formula; symmetry; theory; E_form [eV/atom]; experimental value
InPaF6; R-3; r2SCAN meta-GGA; -3.47; -
trigonal Rb3Sb2Br9; #164; r2SCAN meta-GGA; -1.29; -
ThBi2; I4/mmm; r²SCAN+rVV10; -0.66; -
hexagonal TiCoGe; #189; r2SCAN meta-GGA; -0.57; -
monoclinic LiFe(AsO4)Cl; #11; r²SCAN+U; -1.66; -
monoclinic uranium digermanide; #11; r2SCAN meta-GGA; -0.36; UGe2 (Cmmm): formation enthalpy = -20.9 kcal/mol (298 K)
monoclinic MnAg2Hg2; #12; r2SCAN meta-GGA; 0.09; -
monoclinic SrBiMn2O6; #11; r²SCAN+U; -2.11; -